Calculated properties

Crystal, Symmetry, Case, Theory, "Nearest-neighbor distance of Zr at the dislocation core, charge state +1 [Å]", "net atomic charge of Zr at the dislocation core from Löwdin population analysis, charge state +1 [e]", "Hirshfeld μ(Zr), core site, charge state +1 [μB]", "Distance of the lowest-energy site from the dislocation core centre, charge state +1 [Å]", "Voronoi excess volume, before segregation, of its most favourable core site at charge +1 [%]"
silicon (Si), "Fd-3m, cubic", "zirconium interstitial at the 90° Shockley partial, Burgers vector 1/6⟨112⟩, line along ⟨110⟩, glide plane (111), core structure: glide set, with the single-period reconstruction, one defect per 15.4 Å of line", DFT-r2SCAN, 2.46, 0.39, 0.24, 1.3, 1.8